Calculated properties

According to HSE06, Ba<sub>8</sub>Y<sub>4</sub>CuMo<sub>3</sub>O<sub>24</sub> in #87 has a largest site-resolved magnetic moment of 0.76 Bohr magnetons and a saturation magnetization of 0.00 T. According to r2SCAN+U, CoSnF6 in R-3 has a largest site-resolved magnetic moment of 2.66 Bohr magnetons, a saturation magnetization of 0.00 T and a magnetic energy difference ΔE = E<sub>other</sub> − E<sub>FM</sub> (lowest-energy other order) of -1 meV per magnetic atom. At the r2SCANh level, Ag<sub>6</sub>VF<sub>12</sub> in #2 shows a largest site-resolved magnetic moment of 0.78 Bohr magnetons and a saturation magnetization of 0.00 T. At the r2SCAN+rVV10 level, FeTaTe<sub>3</sub> in #11 shows a largest site-resolved magnetic moment of 2.78 Bohr magnetons, a saturation magnetization of 0.00 T and a magnetic energy difference ΔE = E<sub>other</sub> − E<sub>FM</sub> (lowest-energy other order) of -92 meV per magnetic atom. At the r2SCAN level, Fe<sub>5</sub>Si in #164 shows a largest site-resolved magnetic moment of 2.73 Bohr magnetons, a saturation magnetization of 2.12 T, an absolute DOS spin polarization at E<sub>F</sub> of 48 % and a magnetic energy difference ΔE = E<sub>other</sub> − E<sub>FM</sub> (lowest-energy other order) of 52 meV per magnetic atom. According to r2SCAN, Pd<sub>15</sub>PtCd<sub>4</sub> in #123 (remark: the magnetic order is undecided) has a largest site-resolved magnetic moment of 0.31 Bohr magnetons, a saturation magnetization of 0.06 T, an absolute DOS spin polarization at E<sub>F</sub> of 19 % and a magnetic energy difference ΔE = E<sub>other</sub> − E<sub>FM</sub> (lowest-energy other order) of 0.0 meV per magnetic atom. At the r2SCAN+U level, Cu<sub>2</sub>NiSiO<sub>5</sub> in #15 shows a largest site-resolved magnetic moment of 1.72 Bohr magnetons and a saturation magnetization of 0.00 T. According to r2SCAN+rVV10, FeIr<sub>5</sub> in #65 has a largest site-resolved magnetic moment of 3.16 Bohr magnetons, a saturation magnetization of 0.00 T, an absolute DOS spin polarization at E<sub>F</sub> of 0.00 % and a magnetic energy difference ΔE = E<sub>other</sub> − E<sub>FM</sub> (lowest-energy other order) of -106 meV per magnetic atom. According to r2SCAN+U, NaCr3O8 in C2/m has a largest site-resolved magnetic moment of 2.32 Bohr magnetons, a saturation magnetization of 0.00 T and a magnetic energy difference ΔE = E<sub>other</sub> − E<sub>FM</sub> (lowest-energy other order) of -5 meV per magnetic atom. At the r2SCAN level, SrLaO<sub>2</sub>(O<sub>2</sub>) in #8 (remark: the magnetic order is undecided) shows a largest site-resolved magnetic moment of 0.31 Bohr magnetons, a saturation magnetization of 0.12 T and a magnetic energy difference ΔE = E<sub>other</sub> − E<sub>FM</sub> (lowest-energy other order) of 0.0 meV per magnetic atom. According to r2SCAN+U, Fe5Cr(PO4)6 in R3 has a largest site-resolved magnetic moment of 4.11 Bohr magnetons, a saturation magnetization of 0.05 T and a magnetic energy difference ΔE = E<sub>other</sub> − E<sub>FM</sub> (lowest-energy other order) of -25 meV per magnetic atom. At the r2SCAN level, ZrFe<sub>3</sub> in #194 shows a largest site-resolved magnetic moment of 2.68 Bohr magnetons, a saturation magnetization of 1.23 T, an absolute DOS spin polarization at E<sub>F</sub> of 3 % and a magnetic energy difference ΔE = E<sub>other</sub> − E<sub>FM</sub> (lowest-energy other order) of 195 meV per magnetic atom. At the HSE06 level, CaV<sub>5</sub>O<sub>7</sub> in #63 shows a largest site-resolved magnetic moment of 2.13 Bohr magnetons, a saturation magnetization of 0.09 T and a magnetic energy difference ΔE = E<sub>other</sub> − E<sub>FM</sub> (lowest-energy other order) of -204 meV per magnetic atom. According to r2SCAN+U, KLiFe<sub>2</sub>Si<sub>4</sub>O<sub>12</sub> in #5 has a largest site-resolved magnetic moment of 4.01 Bohr magnetons, a saturation magnetization of 0.00 T and a magnetic energy difference ΔE = E<sub>other</sub> − E<sub>FM</sub> (lowest-energy other order) of -11 meV per magnetic atom. At the r2SCAN level, SrIr2 in Fd-3m shows a largest site-resolved magnetic moment of 0.26 Bohr magnetons, a saturation magnetization of 0.10 T, an absolute DOS spin polarization at E<sub>F</sub> of 4 % and a magnetic energy difference ΔE = E<sub>other</sub> − E<sub>FM</sub> (lowest-energy other order) of 6 meV per magnetic atom. At the r2SCAN level, FeTi<sub>4</sub>S<sub>8</sub> in #12 shows a largest site-resolved magnetic moment of 3.16 Bohr magnetons, a saturation magnetization of 0.12 T, an absolute DOS spin polarization at E<sub>F</sub> of 54 % and a magnetic energy difference ΔE = E<sub>other</sub> − E<sub>FM</sub> (lowest-energy other order) of 6 meV per magnetic atom.